When CuPt-ordered In0.5Ga0.5P (R3m, No. 160) is calculated with GW (G0W0 from PBE), the calculated minimum vertical band gap is 1.462 eV. As measured, In0.5Ga0.5P (R3m) has a band gap of 1.8 eV (CuPt-ordered, 298 K, spontaneously ordered sample, approximate value).

We ran HSE06@PBE on Al4As5Ga2P (Cm, No. 8) and found that its calculated bandgap energy is 1.82 eV.